Calculated properties

2H-NiBaO3 (space group P63/mmc), Sc at the Ba position, 1 of 6 replaced by r²SCAN → ΔE_sub 0.04 eV